Simulation summary

Compound  Symmetry  Case  Functional  Remark  Harmonic mean of the directional hole effective masses [m0]
Ru₃As₇P₅  P1, #1  -  mBEEF  doubtful  0.524
ordered AgZnAl₀.₅In₀.₅Se₃  P1, #1  -  r²SCAN  doubtful  0.912
calcite-type magnesium carbonate  -  (0001) plane strained biaxially by -0.75%  GLLB-SC  -  3.277
Na₃ClBr₂  P3̄m1, #164  -  r²SCAN  -  1.178